Calculated properties

We ran SOGGA on SrAgI3Br3 (P1) (remark: doubtful: the cell and its end members may not have kept one structure) and found that its energy of mixing from SrAgBr6 and SrAgI6 in the P-1 structure is -10.23 meV/atom.